{"formula": "wurtzite aluminum nitride", "case": "germanium substituting for aluminum complexed with scandium substituting for aluminum, charge 0, spin 1/2, about C1 symmetry, nucleus: Al with 4 N at 1.87 to 1.90 Å, 3.17 Å from the atom with the most spin", "xc": "r2SCAN on HSE06 geometries", "remark": "this charge is never the stable one; the isotropic part lacks core polarization", "isotropic component of the aluminum-27 hyperfine interaction [MHz]": 18.9, "²⁷Al dipolar hyperfine coupling b (A∥ = a_iso + 2b) [MHz]": 1.51}
{"formula": "α-alumina", "sg": "R-3c", "case": "carbon substituting for oxygen complexed with zinc substituting for aluminum, charge -1, spin 1, about C1 symmetry, nucleus: Al with 5 O at 1.87 to 2.01 Å and 1 C at 1.91 Å, 1.91 Å from the atom with the most spin", "xc": "PBEsol on HSE06 geometries", "remark": "the isotropic part lacks core polarization", "isotropic component of the aluminum-27 hyperfine interaction [MHz]": -23.5, "²⁷Al dipolar hyperfine coupling b (A∥ = a_iso + 2b) [MHz]": 1.21}